Task: estimate the B3LYP-D4/C-PCM result for the first transition state in the aqueous cleavage of the Si-Si bond of SiF-Si under the dimer of a nine-atom cage cut from Si(100) and capped with H (a cluster model of silicon) by water (3 further explicit waters, in pure water, direct path with no adduct; at this point: Si-O forms, Si-Si breaks and 2 H transfers) (remark: a structure keeps a stray imaginary mode; the vibrations don't confirm a saddle).
Answer: r(Si–Si_leaving) 3.576 angstrom, absolute value of the imaginary frequency 19 cm^-1, r(Si–O, forming) 1.699 angstrom and ∠(incoming group···central atom–leaving group) 166 °

Task: estimate the optB88-vdW//rev-vdW-DF2 result for the surface reaction CHCHCHCHCH_ads → CHCHCHCHC_ads + H_ads on single-crystal W(110) (remark: the same calculation in rev-vdW-DF2 missed its lab check).
Answer: Ea from the adsorbed reactant 0.35 eV

Task: estimate the DFT (PBEsol) result for randomly located tantalum vacancy defects (V_Ta) in TaSi2 in P6_222, no. 180 (3.2 defects per 100 lattice sites, i.e. 10% of the Ta sublattice).
Answer: density of states at the Fermi level 0.27 states/(eV atom)

Q: What does DFT (r2SCAN) give for the H(i)–Cl(O) complex in α-Al2O3 in R-3c, no. 167 (charge 0, C1 symmetry, local vibrational mode: the 2nd highest of 3, a bend or wag of H across its bonds to Al and Al)?
A: The H→D isotope shift of the defect's harmonic vibrational frequency is -353.4 cm^-1 and the ν(H)/ν(D) (harmonic, H → D at the defect) is 1.359.

Q: What does r2SCAN+rVV10 give for pseudomorphic W on Os(0001)?
A: The ε_min relative to the film's own bcc (110) (tensile > 0) is -13.6 %, the upper principal value of the misfit strain tensor, reference own bcc (110) (tension positive) is 5.8 % and the coherency strain relative to fcc (111) with the same volume per atom (tensile positive) is -3.1 %.

Task: estimate the r2SCAN+rVV10 result for pseudomorphic Rh on monolayer WS2 (1 monolayer).
Answer: work function 5.14 eV, shortest distance between the first layer and substrate S atoms 2.25 angstrom, Bader charge per atom in the first layer 0.08 e, absolute value of the Hirshfeld-projected spin moment per atom, top layer 0.39 μ_B and top-layer d-band center, εd − EF -1.94 eV

Task: estimate the scalar-relativistic r2SCAN result for an isolated pair of neutral Ru and Pt atoms (lowest electronic state found, positive if the Pt end is positive).
Answer: dipole at 1.5 Å internuclear separation 0.27 D, dipole at 1.6 Å internuclear separation 0.43 D, dipole at 1.8 Å internuclear separation -0.76 D, dipole at 2 Å internuclear separation -1.71 D and dipole at 2.2 Å internuclear separation -2.45 D

Task: estimate the PBEsol + Landauer transport result for interstitial O at the Σ5 (310)[001] symmetric tilt grain boundary in fluorite CoSi2 (solute coverage 1.12 atoms/nm²) (remark: the same calculation in r2SCAN missed its lab check on pure metals' clean boundaries; a lower structure may exist; may not be converged).
Answer: solute-induced increase in specific grain boundary resistance -0.040 fΩ m², areal resistance 2.19 fΩ m², average probability of electron reflection 63.9 % and area-normalised Landauer conductance, G/A 0.2922 ×10¹⁵ S/m²

Q: What does r2SCAN on PBEsol geometries give for P on Ru's site at the basal ⟨a⟩ edge dislocation in Ru in P63/mmc (Burgers vector 1/3⟨11-20⟩, line along ⟨1-100⟩, glide plane (0001), one defect per 9.3 Å of line) (remark: this method missed its lab check in other metals)?
A: The binding energy to the dislocation (positive = attractive) is 2.28 eV.

Task: estimate the HSE06 (relaxed in HSE06) result for the F_O defect in a-In-Zn-O (In/Zn = 2/1) (O site, originally CN = 4 with r(O–In) = 2.10, 2.18, 2.26, 2.26 Å) (remark: a learned potential made the glass; not checked against measurements; one site in one model).
Answer: reaction energy ΔE for V_O (charge 0) + ½F2 → filled site (charge +1) with EF at the conduction band minimum (negative if favourable) -4.79 eV and reaction energy ΔE for V_O (charge +2) + ½F2 → filled site (charge +1) with EF at the conduction band minimum (negative if favourable) -4.10 eV

Task: estimate the RPBE//rev-vdW-DF2 result for the reaction Rh(cod)(Cp)* → Rh(cod)* + (Cp)* on Rh(111) precovered with 5.1 O per nm² (1.57 nm² cell, cod: 1,5-cyclooctadiene) (remark: the clean surface's value is doubtful; the saddle is mainly another motion than the bond's breaking).
Answer: transition-state energy relative to that on the clean surface, both referenced to the gas phase 0.16 eV

Task: estimate the transition-state theory on ωB97M-V//r2SCAN+rVV10 result for the ligand transfer F* + AlCl(CH3)2 → Cl* + AlF(CH3)2, which hands Cl to a top Ga atom (originally bonded to 3 F and 2 O; already with 2 Cl in place of as many F) on fluorinated beta-Ga2O3(010), 11.6 F/nm² (1.37 nm² slab cell) (remark: r2SCAN+rVV10 missed its lab check on barriers; a higher saddle may lie on the way; the products lie above the transition state; the surface is metastable, as it has a lower form).
Answer: log10(k/s⁻¹) from the adsorbed state at 150 °C 3.8, log10(k/s⁻¹) from the adsorbed state at 250 °C 5.3 and log10(k/s⁻¹) from the adsorbed state at 350 °C 6.4

Task: estimate the DFT (r2SCAN) result for F on N's site in wurtzite GaN in P63mc (charge +2, atom: N with 4 Ga at 1.89 to 1.97 Å, 3.2 Å from the defect).
Answer: N Bader charge q (ground state) -1.60 e and Bader charge difference Δq of N (defective minus pristine crystal) 0.01 e

Task: estimate the ωB97M-V//ωB97X-D3(BJ) result for gaseous Rh(O)H2 (name: dihydridooxorhodium).
Answer: O 2p character of the excess-electron orbital in the relaxed anion 43 %, Rh 4d character of the excess-electron orbital in the relaxed anion 40 %, Rh 5s character of the excess-electron orbital in the relaxed anion 13 %, added-electron orbital character not attributable to occupied free-atom shells (geometry-optimized anion) 4 % and √⟨r²⟩ of the excess-electron orbital at the anion's equilibrium structure 1.5 angstrom

Q: What does HSE06 ΔSCF on r2SCAN+rVV10 geometries give for a C atom (in C7H6O; bonded to 3 C) of reacted benzaldehyde (turned into C8H9O (with CH3 from the slab, on Si)) on (101) face of alpha-cristobalite SiO2 with 2.4 O-bound trimethylsilyl groups and 2.4 OH groups per square nanometre (areal coverage of 0.61 per square nanometer) (remark: its lab check passed, but had no case like this; one of several forms of this termination; other products may be lower)?
A: The C 1s core-level binding energy (CLBE, from the surface's pre-adsorption vacuum level, aligned to one measured peak) is 289.30 eV.

Q: What does r2SCAN+rVV10 give for the reaction Mg-O + HF → Mg-F + H-O of one molecule with one Mg-O bond in amorphous-phase MgSiO3 (at a representative 2.35 Å Mg–O bond, with the attacked Mg coordinated by 6 O, and the leaving O by 1 Si and 3 Mg at 79°, 113° and 126° to that bond) (remark: a learned potential made the glass)?
A: The computed supercell bandgap at the Γ point prior to insertion of the molecule is 4.46 eV.

Task: estimate the HSE06 on r2SCAN+rVV10 geometries result for a freestanding Hf0.5Zr0.5O2 membrane with (101) faces and 2 cation layers, derived from the tetragonal P42/nmc polymorph (indices defined for lattice constants 3.6, 3.6, 5.2 Å, hafnium and zirconium occupying alternate planes, double-sided adsorption with 4 H2O per side in a 45 Å² cell) (remark: not checked against measurements; sensitive to the arrangement of H; the k-mesh can miss a band edge).
Answer: ionisation energy (mean of both faces) 6.72 eV, electron affinity averaged over both surfaces 1.02 eV and computed band gap (counting any surface states) 5.70 eV

Task: estimate the HSE06 on r2SCAN+rVV10 geometries result for H in place of O at the 180° domain wall on (010) in polar orthorhombic (Pca21) HfO2 (with the tetragonal pattern reversed and the polar layers in register, which is locally Pbca, charge +1, defect at (0.25, 0.75, 0.25) of the non-polar parent's cell, 3-fold O site, one defect per 53 Å² of wall) (remark: not checked against measurements; uncorrected for its images' field, which can attract the wall).
Answer: trapping energy of the defect at the domain wall, positive if attractive 0.000 eV and energy difference between the two domains (absolute value) 0.001 eV

Q: What does r2SCAN+rVV10//rev-vdW-DF2 give for atomic nitrogen adsorbed on tetragonal MoSi2(112) with Si termination (remark: the same calculation in rev-vdW-DF2 missed its lab check; the surface itself rearranges)?
A: The ΔEf [NH3(g)/H2(g) reference] is -0.03 eV.

Task: estimate the r2SCAN + Boltzmann transport with a constant relaxation time result for CaNiGa2 in Cmcm, no. 63 (r2SCAN-optimized geometry with lattice parameters a < c < b) (remark: this method missed its lab check on Hall coefficients for a constant mean free path).
Answer: ordinary Hall coefficient R0 at 295 K in a weak field parallel to a (negative for electron-like carriers) 0.004 ×10⁻¹⁰ m³/C, weak-field ordinary Hall coefficient at 295 K with the magnetic field along the b axis 2.86 ×10⁻¹⁰ m³/C, weak-field ordinary Hall constant at 295 K for a c-axis field (positive if hole-like) -0.121 ×10⁻¹⁰ m³/C and 295 K ordinary Hall coeff. (low field, avg. over directions, − for electrons, + for holes) 0.913 ×10⁻¹⁰ m³/C

Task: estimate the rev-vdW-DF2//r2SCAN+rVV10 result for the ligand transfer F* + SiHCl(CH3)2 → Cl* + SiHF(CH3)2, which hands Cl to a top In atom (originally bonded to 3 O and 3 F) on fluorinated bixbyite In2O3(111), with 3.4 F per nm² (1.78 nm² cell) (remark: not checked against measurements).
Answer: adsorption energy of the unreacted molecule (negative = exothermic) -0.37 eV, ΔE (separated reactants → separated products) -0.73 eV, energy of the adsorbed product state with respect to the separated reactants -1.17 eV and E_des(product) 0.44 eV

Q: What does HSE06//r2SCAN+rVV10 give for 4H-SiC(0001), with one H on each top Si atom, after adsorbing 4.1 HF per nm² (0.98 nm² slab cell) (remark: a rebuilt layer, which a real surface needn't reach; on the hexagonally stacked one of this polytype's two terraces; r2SCAN+rVV10 missed its lab check on level shifts)?
A: The Ev of the slab's upper half relative to E_vac is -7.19 eV and the CBM of the slab's upper half vs. vacuum is -3.58 eV.

Task: estimate the r2SCAN+rVV10 result for the etch step (*Si)SiHCl2 → *SiH + SiCl2(g) (SiCl2 leaving) on (111)-oriented silicon in which every top surface atom carries one H atom (A_cell = 1.15 nm²) (remark: its k-points omit Γ, so the gap may be too wide).
Answer: lowest unoccupied energy level of the slab relative to vacuum after the reaction step and removal of any gaseous product -3.62 eV

Q: What does ωB97M-V//ωB97X-D3(BJ) give for dissociative electron ionisation of an isolated NiCl(NH2) molecule into NiCl⁺, neutral NH2 and 2 outgoing electrons (remark: not checked against measurements)?
A: The thermodynamic threshold (T = 0 K) is 12.26 eV.

Q: What does harmonic transition-state theory on r2SCAN+rVV10//rev-vdW-DF2 give for the elementary step CH3N(CH3)CH2CH(CH2)O* + * → CH3N(CH3)CH2CHCH2* + O* on θ-CuAl2(001) with Al termination (remark: the same calculation in rev-vdW-DF2 missed its lab check on barriers; the surface itself rearranges)?
A: The log10 kf(200 °C) in s⁻¹ is 9.2, the log10 kf(300 °C) in s⁻¹ is 9.9 and the log10 kf(400 °C) in s⁻¹ is 10.5.

Task: estimate the rev-vdW-DF2 result for Fe2 cluster adsorbed on monolayer MoS2 (best structure from the search, no reaction with the substrate) (remark: the same calculation in r2SCAN+rVV10 missed its lab check; rests on an intact structure that is metastable against reacting with the surface; a cluster changed between flat and heaped in this method).
Answer: per-atom dissociation energy of the supported cluster into isolated adatoms 0.28 eV, detachment energy of one atom to an isolated adatom 0.55 eV, formation energy per atom relative to the bulk metal 2.47 eV and cluster binding energy per atom with respect to atoms in vacuum (> 0 if bound) 2.56 eV

Task: estimate the ωB97X-D3(BJ) result for gaseous TeH(SiH3)⁻ (doublet, anion of: hydrido(silyl)tellurium).
Answer: Hirshfeld charge q(Te) -0.47 e, Hirshfeld net atomic charge of the lone H substituent at the central Te -0.04 e, silyl group charge (Hirshfeld) -0.49 e, integrated spin density on the Te atom (Hirshfeld partitioning) 0.37, Hirshfeld atomic spin population of the lone hydrogen atom on the central tellurium 0.01 and Hirshfeld-partitioned spin population of the silyl substituent 0.62

Task: estimate the DFT (r2SCAN) result for the v(Al) defect in Al3Ta in I4/mmm, no. 139 (Al on 4d in the ideal crystal, tetragonal D0_22 polymorph).
Answer: relaxation volume in a 256-site supercell -2.3 Å3 and shortest vacancy–Al distance 2.56 angstrom

Q: What does r2SCAN+rVV10 give for Ca/Ge co-doped rocksalt AlN with 8.33% Ca and 8.33% Ge on the cation sites (zero external stress, random alloy modelled by one Al40Ca4Ge4N48 SQS) (remark: the same calculation in HSE06 missed its lab check)?
A: The computed band gap (counting any defect levels) is 3.27 eV.

Task: estimate the TASK result for a Si dangling bond backed by two Si and one Ge near the interface of the HfO2/SiO2 stack on Si0.5Ge0.5(001) strained to Si (interface 1 (upper (001) face of Si0.5Ge0.5 under SiO2), 0.6 Å into Si0.5Ge0.5) (remark: one site in one model; the same calculation in HSE06 failed its lab check on Si and SiC).
Answer: defect effective U parameter centered on charge state 0 0.62 eV

Task: estimate the harmonic transition-state theory on RPBE//rev-vdW-DF2 result for the surface reaction Ni(CH3N(CH3)CHCH(CH3)O)(ads) → Ni(ads) + CH3N(CH3)CHCH(CH3)O(ads) on NiSi2(111) (Si termination).
Answer: log10 kf(200 °C) in s⁻¹ 9.8, log10 kf(300 °C) in s⁻¹ 10.6, log10 kf(400 °C) in s⁻¹ 11.1 and log10(k_rev/s⁻¹) at 300 °C, per site at unit coverages 10.4

Q: What does PBEsol + Boltzmann transport with a constant mean free path give for SrPdIn4 in Cmcm, no. 63 (r2SCAN-optimized geometry with lattice parameters a < c < b) (remark: the same calculation in r2SCAN missed its lab check; a component's sign depends on the scattering that is assumed)?
A: The ordinary Hall coefficient R0 at 295 K in a weak field parallel to a (negative for electron-like carriers) is -0.649 ×10⁻¹⁰ m³/C, the weak-field ordinary Hall coefficient at 295 K with the magnetic field along the b axis is 1.23 ×10⁻¹⁰ m³/C, the weak-field ordinary Hall constant at 295 K for a c-axis field (positive if hole-like) is 2.41 ×10⁻¹⁰ m³/C and the 295 K ordinary Hall coeff. (low field, avg. over directions, − for electrons, + for holes) is 0.999 ×10⁻¹⁰ m³/C.